Q: What does r2SCAN meta-GGA give for V_P at the perfect screw dislocation core in indium phosphide (F4̄3m) (Burgers vector 1/2⟨110⟩, line along ⟨110⟩, core structure: glide set, reconstructed with a double period, one defect per 16.7 Å of line) (remark: not checked against measurements)?
A: The core-site defect level (+1/-1) above bulk E_v is 0.63 eV and the bulk defect level (+1/-1) above E_v is 0.76 eV.